Simulation summary

r²SCAN+rVV10 with HSE06 band edges gives Al replacing Mg (Al_{Mg}) in MgHgSn2As4 (I-4, #82) (in the growth that favours it most) (remark: further charges may be stable) a defect formation energy E^f for a mid-gap Fermi level of -0.08 eV.